{"formula": "Y8As3TeSe4", "sg": "R-3m", "xc": "r²SCAN+rVV10", "hyperbolic spectral bandwidth Δ(ħω) [eV]": 0.00, "average interband ε₂ between 800 and 2500 nm": 12}
{"formula": "Nb2PtAl3", "sg": "No. 194", "xc": "r²SCAN", "ε_2^inter(0.5 eV)": 67, "ε_2^inter(0.75 eV)": 50, "ε_2^inter(1 eV)": 41, "ε_2^inter(1.25 eV)": 37, "ε_2^inter(1.5 eV)": 25, "ε_2^inter(2 eV)": 20}
{"formula": "YScP2", "sg": "No. 123", "xc": "r²SCAN", "hyperbolic spectral bandwidth Δ(ħω) [eV]": 0.00, "average interband ε₂ between 800 and 2500 nm": 7.6}
{"formula": "RbMnTiS3", "sg": "P-1", "xc": "r²SCAN", "electron band mass [m_0]": 1.40}
{"formula": "VMoGaC", "sg": "P63mc", "xc": "r²SCAN", "Ga 4p orbital occupancy per atom": 2.2, "E_F-referenced center of mass of the occupied Ga 4p partial DOS [eV]": -3.65, "C 2p orbital occupancy per atom": 3.2, "E_F-referenced center of mass of the occupied C 2p partial DOS [eV]": -5.27}
{"formula": "C14H10Cl2N4", "sg": "No. 15", "xc": "r²SCAN+rVV10 shifted to the HSE06 gap", "real part of the refractive index for E ∥ b at 589 nm": 1.77, "n(589 nm) at 6° from c": 1.82, "RI at 589 nm (almost normal to the bc plane)": 2.06}
{"formula": "Ho5Mg24", "sg": "I-43m", "xc": "r²SCAN", "real part of the dielectric function at 633 nm": -18, "imaginary part of the dielectric function at 633 nm": 17}
{"formula": "SrCuCr2O8", "sg": "No. 2", "xc": "r²SCAN", "hole effective mass m_h* at 10° from the (100) normal [m_0]": 1.9, "m_h* (10° from b) [m_0]": 10}
{"formula": "MgCu4", "sg": "No. 87", "xc": "r²SCAN", "free-carrier plasma frequency [eV]": 8.32, "root mean square (RMS) electron velocity on the Fermi surface [×10⁵ m/s]": 10.8, "ρλ [×10⁻¹⁶ Ω m²]": 7.74, "min. plasma freq. [eV]": 8.30, "ω_p,max [eV]": 8.33, "figure of merit ρλ along the optimal transport axis [×10⁻¹⁶ Ω m²]": 7.68}
{"formula": "Sr2CdI6", "sg": "P-31m", "xc": "r²SCAN+rVV10", "ab-plane hole mass [m_0]": 2.4, "hole effective mass along the c axis [m_0]": 0.47}
{"formula": "Na5Co3F14", "sg": "No. 14", "xc": "r²SCAN+U shifted to the HSE06 gap", "real part of the refractive index for E ∥ b at 589 nm": 1.50, "principal refractive index at 589 nm (12° from a)": 1.51, "n(589 nm) at 24° from c": 1.56}
{"formula": "NaMn2Cl6", "sg": "No. 12", "xc": "HSE", "largest unsigned sphere-projected magnetic moment among manganese sites [μB]": 4.17}